Simulation summary

r2SCAN predicts that Au7Sr2Sb (space group P-4m2, #115) has a plasma energy of 4.33 eV, an rms band velocity at the Fermi level of 7.59 ×10⁵ m/s, a bulk resistivity × electron mean free path of 20.9 ×10⁻¹⁶ Ω m², a min. plasma freq. of 3.12 eV, a maximum plasma energy ħω_p of 4.82 eV and a ρ × λ (best axis) of 17.3 ×10⁻¹⁶ Ω m². r2SCAN gives Al4Cu2NiLa (space group R-3m, #166) a plasma energy of 4.94 eV, an rms band velocity at the Fermi level of 6.59 ×10⁵ m/s, a bulk resistivity × electron mean free path of 13.7 ×10⁻¹⁶ Ω m², a min. plasma freq. of 2.95 eV, a maximum plasma energy ħω_p of 5.68 eV and a ρ × λ (best axis) of 10.7 ×10⁻¹⁶ Ω m².